Formula; Symmetry; Case; Theory; Result
cubic KCuNiF6; F-43m; transition: Curie; HSE06 fit to orders, Monte Carlo; Curie temperature from HSE06 energy mapping 623 K
MnF3; C2/c; -; r²SCAN+U; magnetization M 1.00 μB per atom
hexagonal In9B; P63/mmc; -; r2SCAN; mean atomic volume 26.6 A^3/atom
orthorhombic NiScAlS4; Pnma; nonmagnetic calculation; r²SCAN+rVV10; formation energy from the elements -1.26 eV per atom